According to r2SCAN+rVV10//rev-vdW-DF2, N₂O* → N₂* + O* on Ru(0001) with 1.3 2,4-dimethylpentadienyl ligands per nm² preadsorbed (1.59 nm² cell, dmpd: 2,4-dimethylpentadienyl) (remark: the same calculation in rev-vdW-DF2 missed its lab check on clean surfaces' barriers; the clean surface's value is doubtful; the clean surface's cell may differ in width) has a coverage-induced shift of the transition-state energy from its clean-surface value, both relative to the gas phase of -0.03 eV.
At the r2SCAN+rVV10//rev-vdW-DF2 level, the reaction Rh(C2H4)2(Cp)* → Rh(cyclo[CCHCHCHCH])(C2H4)2* + H* on Rh(211) precovered with 11.2 H per nm² (1.78 nm² cell) (remark: the same calculation in rev-vdW-DF2 missed its lab check on clean surfaces' barriers; the clean surface was searched harder than the layer; the slab's lower magnetic state isn't used; the clean surface's value is doubtful) shows a coverage-induced shift of the transition-state energy from its clean-surface value, both relative to the gas phase of 0.85 eV.
At the rev-vdW-DF2 level, CH₃OH* decomposition to CH₃O* and H* on the (111) face of iridium carrying 1.9 acetylacetonate groups per square nanometer (1.61 nm² cell, acac: acetylacetonate) (remark: this method missed its lab check on clean surfaces' barriers; the barrier may be too high, as the path starts above the reactants' lowest state; the clean surface's cell may differ in width) shows a coverage-induced shift of the transition-state energy from its clean-surface value, both relative to the gas phase of -0.04 eV.